[PW91] AgIn [P4/mmm, #123], +3.6% biaxial strain parallel to (001), zero out-of-plane strain: DOS near E_F (about ±0.2 eV) = 0.359 states/eV per atom, mean Fermi velocity ⟨v_F⟩ = 11.60 10⁵ m/s
[LDA] AuInPtSn [F-43m, #216]: DOS near E_F (about ±0.2 eV) = 0.509 states/eV per atom, mean Fermi velocity ⟨v_F⟩ = 8.567 10⁵ m/s